DFT results

Q: What does PBEsol + non-self-consistent spin-orbit coupling on rescaled r2SCAN geometries give for TaN in Fm-3m?
A: The bulk DOS at the Fermi level is 0.390 states/(eV atom).

Q: What does PBEsol + non-self-consistent spin-orbit coupling on rescaled r2SCAN geometries give for TaC in Fm-3m?
A: The bulk DOS at the Fermi level is 0.312 states/(eV atom).